Calculated properties

At the r2SCAN level, La2Cd2AsPO2 (space group P4mm) shows a 5d orbital population per La atom (occupied states) of 1.3, a centre of gravity of the occupied La 5d states with respect to the top of the valence band of -3.85 eV, a 4f orbital population per La atom (occupied states) of 0.2, a centre of gravity of the occupied La 4f states with respect to the top of the valence band of -2.94 eV, a 4d orbital population per Cd atom (occupied states) of 10 and a centre of gravity of the occupied Cd 4d states with respect to the top of the valence band of -9.05 eV.
According to r2SCAN, La4RuZn2 (space group C2/m) has a σ_abs/V for a small spherical nanoparticle in water at λ = 400–700 nm of 17 μm²/μm³ and a σ_abs/V for a small spherical nanoparticle in water at λ = 700–1350 nm of 5.0 μm²/μm³.
According to r2SCAN, Ga2CoLa8 (space group No. 12) has a μ0M of 0.038 T and a spin polarization at the Fermi level of -2 %.
At the r2SCAN level, CsCO2N6 (space group No. 14) shows an electric field gradient Vzz at Cs of -6.60 ×10²¹ V/m², a Cs-site field-gradient asymmetry parameter of 0.50, a magnitude of CQ(Cs) of 0.547 MHz, a position of the highest-frequency peak in the cesium NQR spectrum of 0.114 MHz, an electric field gradient Vzz at C of -1.46 ×10²¹ V/m² and a C-site field-gradient asymmetry parameter of 0.49.
According to r2SCAN+rVV10, BiCdSb (space group No. 1) has a ρλ along the worst axis of 19.5 ×10⁻¹⁶ Ω m².
At the r2SCAN level, MgFeRh2C (space group P4/mmm) shows a ρλ along the worst axis of 24.7 ×10⁻¹⁶ Ω m².
At the r2SCAN+rVV10 shifted to the HSE06 gap level, PH2F3 (space group No. 36) shows a refractive index n along [100] at λ = 589 nm of 1.43, a real part of the refractive index for E ∥ b at 589 nm of 1.44 and a n (E ∥ c, λ = 589 nm) of 1.47.
At the r2SCAN level, Ag8Ge (space group No. 139) shows a mean Ag Bader volume of 17.2 Å3 and a mean Ge Bader volume of 17.8 Å3.
According to r2SCAN+rVV10, Y4TeSe3 (space group P63/mmc) has a formation energy of -1.94 eV per atom.
At the r2SCAN level, Au4PdTi (space group No. 12) shows a reflectivity (450 nm) of 61 %, a reflectivity (550 nm) of 57 %, a reflectivity (633 nm) of 59 % and a reflectivity (650 nm) of 59 %.
At the r2SCAN+U level, CaMg6NiO8 (space group P4/mmm) shows an ab-plane hole mass of 1.2 m₀.
According to r2SCAN+rVV10, CuGdSrTeSe2 (space group No. 63) has an electron band mass of 0.75 m₀.
According to r2SCAN shifted to the HSE06 gap, RhYO3 (space group No. 62) has a refractive index in the long-wavelength limit of 2.57, an ε_inf of 6.60, a n at 589 nm of 2.77, a static electronic birefringence of 0.133, an optical anisotropy Δn (589 nm) of 0.186 and a direct-transition absorption onset at α = 1 × 10⁴ cm⁻¹ of 2.86 eV.
At the r2SCAN+rVV10 level, C3H14FInN2O6P2 (space group P-1) shows a 5p orbital population per In atom (occupied states) of 0.7, a centre of gravity of the occupied In 5p states with respect to the top of the valence band of -4.14 eV, a 2p orbital population per C atom (occupied states) of 3.0, a centre of gravity of the occupied C 2p states with respect to the top of the valence band of -4.22 eV, a 3p orbital population per P atom (occupied states) of 1.5 and a centre of gravity of the occupied P 3p states with respect to the top of the valence band of -4.74 eV.
At the r2SCAN level, Ti4PtN2 (space group Cmcm) shows a perceptual lightness L* of 77, an a* (CIELAB colour) of 3, a CIELAB b* of 2 and a chroma (C*ab) of 4.
At the r2SCAN level, AlMg2 (space group No. 12) shows a reflectivity (450 nm) of 90 %, a reflectivity (550 nm) of 89 %, a reflectivity (633 nm) of 89 % and a reflectivity (650 nm) of 89 %.